We ran DFT-r2SCAN on Sr2AuAl (Amm2, no. 38) and found that its average volume per atom is 31.8 Å³/atom. When Ba2CaTcO6 (I4/m) is calculated with PET-OMat-S (machine-learned potential), the min. optical phonon freq. at Γ (imag. as negative) is 32.57 cm-1. When FePdCu2 (I-4m2, no. 119) (120° spiral magnetic order) is calculated with DFT-PBEsol, the density of states within about 0.4 eV of the Fermi energy is 0.822 states/eV per atom, the maximum local spin moment is 2.926 μ_B and the relative energy ΔE (FM start = 0) is 71.40 meV per Fe atom. When CuIn2PSe2 (I-4m2, no. 119) is calculated with DFT-PBEsol, the average volume per atom is 24.5 Å³/atom. We ran rVV10 on SnSi7C2 (Cm, no. 8) and found that its density of states within about 0.2 eV of the Fermi energy is 0.037 states/eV per atom. When cubic ScF3 is calculated with DFT-HSE06, the computed energy band gap is 8.78 eV. We ran RPA@PBEsol on Fe4C2AsSe (P-6m2, no. 187) (remark: doubtful: it includes the strain energy of another functional's geometry) and found that its formation energy from the elements is 0.23 eV/atom. When COS (R3m, no. 160) (under an applied pressure of 1 GPa) is calculated with TASK, the computed energy band gap is 5.83 eV. When GaSb3S3Te3 (Pm, no. 6) is calculated with r2SCAN+rVV10, the computed energy band gap is 0.00 eV. We ran vdW-DF3-opt1 on InSeBr (P63mc) and found that its formation energy from the elements is -0.78 eV/atom. We ran PET-OMAD-S (machine-learned potential) on InGaS3 (P61) (-1% biaxial strain in the (0001) plane) and found that its E(ε) − E(0) is 0.846 meV per atom and its mean biaxial stress (tension positive) is -0.602 GPa. We ran DFT-PBEsol on Cu2HfS2Se (C2/m, no. 12) and found that its cell parameter a is 18.59 Å, its b lattice parameter is 3.746 Å, its c is 6.694 Å, its mass density is 6.448 g/cm³, its nearest-neighbor distance averaged over all atoms is 2.327 Å and its lattice angle β of the conventional cell is 97.43 °. When Hf6CO2 (P-31m, no. 162) is calculated with DFT-r2SCAN, the bulk modulus K is 180 GPa. When AuCu3Sn4 (P-3m1) (+0.5% uniaxial strain along [11-20]) is calculated with DFT-PBEsol, the density of states within about 0.2 eV of the Fermi energy is 0.325 states/eV per atom, the E(ε) − E(0) is 0.059 meV per atom and the uniaxial normal stress (compression negative) is 0.262 GPa. When Cr3Si-type Nb3Si (+2.4% uniaxial deformation along [001]) is calculated with DFT-PBEsol, the density of states within about 0.2 eV of the Fermi energy is 1.244 states/eV per atom and the uniaxial normal stress (compression negative) is 5.320 GPa. When LiAuH2S2 (Pm, no. 6) (under an applied pressure of 12 GPa) is calculated with MACE-MPA-0+D3(BJ) (machine-learned potential), the average volume per atom is 11.9 Å³/atom. When MgTi3Fe4 (R-3m, no. 166) is calculated with EAM (force field), the elastic modulus C44 is 42.74 GPa, the Voigt-Reuss-Hill Poisson ratio ν_VRH is 0.342, the polycrystalline longitudinal sound velocity is 6.095 km s⁻¹, the polycrystalline shear wave velocity is 2.990 km s⁻¹ and the Debye temperature derived from elastic moduli is 407.5 K. We ran r2SCAN+rVV10 on C16H11BrO (P21/c) (at 1.5 GPa) and found that its m_h* (harmonic average over directions) is 3.097 mₑ. When CsRbH2Cl4 (I422) (at 1.5 GPa) is calculated with DFT (LDA), the m_e* is 0.41 mₑ. We ran DFT-r2SCAN on B7NP6 (I-4m2, no. 119) and found that its computed energy band gap is 0.76 eV. We ran EV93 on Co2RuPd (P21/m, no. 11) and found that its magnetic moment per atom is 0.90 μ_B/atom. We ran DFT-PBEsol on SO3 (P6322) and found that its reflectance at 589 nm is 26.41 %, its real part of the complex refractive index at 589 nm is 2.938, its imaginary refractive index (589 nm) is 0.680, its real part of the complex refractive index at 193 nm is 2.378 and its imaginary refractive index (193 nm) is 0.887. When CoCu (R-3m) (at 2 GPa) is calculated with DFT-PBEsol, the average volume per atom is 10.8 Å³/atom. We ran optPBE-vdW on Sr6AsP2At3 (C2/c, no. 15) and found that its m_h* (harmonic average over directions) is 0.609 mₑ.